With PBE+D3(BJ), we obtain for ordered Zr0.5Ti0.5NBr in Pmm2 (remark: without LO-TO splitting) a top zone-centre optical mode of 675 cm^-1.
Calculations on P2 S6 Zr1 in Fdd2 (at the lattice parameters of TiP2S6) with PBEsol yield an average distance from each atom to its closest neighbor of 2.085 Å and an average nearest-neighbor distance at the 6-coordinate Zr site of 2.544 Å.